Simulation summary

DFT-r2SCAN run on Ga₄PdRhSr₂(100) [Amm2], outermost layer Ga, subsurface SrPd finished: workfunction = 3.9 eV
DFT-r2SCAN run on beta-Sn [I41/amd], (110) surface, ending in Sn over Sn finished: workfunction = 4.4 eV [experiment: Sn (I41/amd): work function = 4.4 eV (clean surface in vacuum)]
r²SCAN+rVV10 run on IrLa₈S₃Se₄(101̄1) [R3̄m], outermost layer 2 S (out of Se₂S₂), subsurface 4 La finished: workfunction = 3.9 eV
DFT-r2SCAN run on C14 HfFe2 [P63/mmc], (10-10) surface, ending in Hf2Fe over 2 Fe finished: workfunction = 3.9 eV
DFT-r2SCAN run on cubic Ag₂O(221), outermost layer half a layer of Ag, subsurface O finished: workfunction = 5.1 eV
DFT-r2SCAN run on CaRhSn₂(001) [Cmcm], outermost layer Sn, subsurface CaRh finished: workfunction = 4.1 eV
DFT-r2SCAN run on AsCuMn(100) [Pnma], outermost layer Mn, subsurface Cu finished: workfunction = 3.2 eV
r²SCAN+rVV10 run on cubic antiperovskite AlLa₃N(100), outermost layer La₂N, subsurface LaAl finished: workfunction = 2.8 eV